Within r²SCAN, the (11-20) surface of CuZn in R-3m (7.9 Å film) is found to have a surface energy of 1.43 J/m2.